Simulation summary

Ge1 S2 Sr2 Te2 in P2<sub>1</sub>/m, #11, at 300 kelvin; r²SCAN+rVV10; a-axis κ<sub>ph</sub> within one 100 nm crystallite 0.51 W/m-K; lattice contribution to the thermal conductivity along b within one grain of size 100 nm 0.54 W/m-K; grain-interior phonon thermal conductivity parallel to c at 100 nm grain size 0.62 W/m-K